DFT results

ordered PbZr₀.₅Ti₀.₅O₃ (space group P4mm, no. 99), (001)-plane biaxial strain: +1.6%, cell clamped out of plane; AM05; E_strain: 5.840 meV per atom; average in-plane stress (σ_xx + σ_yy)/2 (tensile > 0): 4.552 GPa
LiBi (space group P4/mmm), +2.4% uniaxial strain along [100]; PBEsol; N(E) within ~0.2 eV of E_F: 0.323 states/eV per atom; average Fermi velocity: 13.20 10⁵ m/s
AlInO₃ (space group R-3c, no. 167); PBEsol; formation energy per atom: -2.28 eV/atom
LaYAl2O6 (space group I-42m), +1.6% uniaxial strain along [100], other dimensions held; HSE06; computed E_g: 5.21 eV